Compound  System  Functional  Remark  Result
amorphous Ga-Zn mixed oxide with a molar Ga-to-Zn ratio of 1:2  Ga atom (bonded to 4 O; 2.30 Å from the defect) at interstitial H (charge -1; as a hydroxyl; nearest metals Ga at 2.3 Å, Zn at 2.4 Å, Ga at 2.6 Å, Ga at 2.7 Å and Zn at 2.8 Å)  HSE06 on r²SCAN geometries  such values missed their lab check; a learned potential made the glass; it may ionize in a larger cell; metals trap two of the electrons, and in HSE06 such forms are almost never as stable as charge +1  ⁷¹Ga C_Q 10.8 MHz
amorphous Ga-Zn oxide (Ga:Zn = 5:1)  Ga atom (with a share of the trapped electrons; neighbours O at 1.89, 1.94 and 1.95 Å; nearest metal Ga at 2.49 Å; 2.39 Å from the defect) at interstitial H (charge -1; as a hydroxyl; nearest metals Ga at 2.4 Å, Ga at 2.5 Å, Ga at 2.6 Å, Ga at 2.6 Å and Ga at 2.9 Å)  LAK on r²SCAN geometries  such values missed their lab check; a learned potential made the glass; metals trap two of the electrons; includes a lasting rearrangement of the glass  ⁷¹Ga C_Q -29.7 MHz; quadrupole asymmetry parameter η 0.26